DFT results

## rhombohedral sodium magnesium scandium selenide (NaMgScSe3) (R3m)
HSE06 results
calculated least direct gap: 3.12 eV

## triclinic SiB6As (P-1)
HSE06 results
calculated least direct gap: 3.60 eV

## orthorhombic ordered In0.5Al0.5F2 (Ima2)
PBE0 results
calculated least direct gap: 4.40 eV
density: 4.26 g/cm³
energy above competing phases: 23 meV/atom

## tetragonal ordered Hf0.5Ti0.5O2 (I41md)
PBE0 results
calculated least direct gap: 5.00 eV
calculated band gap with spin-orbit coupling: 4.78 eV
density: 7.03 g/cm³
energy above competing phases: 57 meV/atom
expt.: Hf0.5Ti0.5O2 (Pbcn): density = 7.21 g/cm³; Hf0.5Ti0.5O2 (orthorhombic, Pbcn): optical gap = 3.42 eV (nanostructure, nanocrystalline sputtered film, allowed indirect transition, optical transmission)

## orthorhombic Ba2GeAs2P2 (I212121)
HSE06 results
calculated least direct gap: 1.45 eV

## orthorhombic erbium hafnium sulfide (Er2HfS5) (Pnma)
HSE06 results
remark: 4f levels left out
calculated least direct gap: 2.04 eV

## monoclinic Y2HfGeTe6 (C2/m)
HSE06 results
calculated least direct gap: 1.87 eV
calculated band gap with spin-orbit coupling: 0.91 eV

## La3Sb5Te12 (R3m)
HSE06 results
calculated least direct gap: 0.65 eV

## tetragonal lutetium chromium thorium oxide (Lu6Cr3Th11O40) (P-42m)
HSE06 results
calculated least direct gap: 3.52 eV

## rhombohedral Ni2Ge3O8 (R-3m)
r²SCAN+U results
calculated least direct gap: 3.78 eV

## tetragonal ZnAl2GeN4 (I-42m)
HSE06 results
calculated least direct gap: 4.23 eV

## hexagonal intermetallic K2MgSn (P63/mmc)
HSE06+D3 results
calculated least direct gap: 0.34 eV
density: 2.76 g/cm³
energy above competing phases: -12 meV/atom

## monoclinic DyGaI3Br (P21/c)
HSE06 results
remark: 4f levels left out
calculated least direct gap: 3.10 eV
calculated band gap with spin-orbit coupling: 2.99 eV

## tetragonal LiHgAsS4 (I-4)
r²SCAN+rVV10 results
calculated least direct gap: 2.41 eV

## BeGe2Si3As2 (P-4m2)
HSE06 results
calculated least direct gap: 1.26 eV

## Sc2Ti3O9 (Cmc21)
HSE06 results
calculated least direct gap: 4.45 eV

## Hg3AlSn2F9 (C2/m)
B3LYP results
calculated least direct gap: 3.43 eV
calculated band gap with spin-orbit coupling: 3.46 eV
density: 5.03 g/cm³
energy above competing phases: 106 meV/atom

## orthorhombic lanthanum nitride (LaN) (Imm2)
r²SCANh results
calculated least direct gap: 1.77 eV
density: 6.78 g/cm³
energy above competing phases: -221 meV/atom
expt.: LaN (cubic, Fm-3m): density = 6.73 g/cm³ (298 K)

## orthorhombic Cu8GeTeS5 (Pmn21)
HSE06 results
calculated least direct gap: 1.52 eV

## orthorhombic intermetallic RuOs3Al12 (Amm2)
HSE06 results
calculated least direct gap: 1.37 eV
density: 5.94 g/cm³
energy above competing phases: 32 meV/atom

## rhombohedral zinc nickel oxide (ZnNiO2) (R-3m)
r²SCAN+U results
calculated least direct gap: 2.33 eV

## Cs2Cu2GeSe4 (Ibam)
HSE06 results
calculated least direct gap: 2.18 eV
density: 5.12 g/cm³
energy above competing phases: 13 meV/atom

## trigonal MgMo2(OH)Te4Cl (P3m1)
HSE06+D3 results
calculated least direct gap: 1.08 eV
density: 6.74 g/cm³

## Zn4In5RhV2O18 (C2/m)
HSE06 results
calculated least direct gap: 2.69 eV
density: 6.35 g/cm³
energy above competing phases: 39 meV/atom